Calculated properties

[DFT-HSE06] CdAg2C2O6 in P-3: calculated energy band gap = 3.4 eV
[TPSSh] CsRbAg6Te4 in C2/m, +1.6% [001] uniaxial strain: calculated energy band gap = 2.6 eV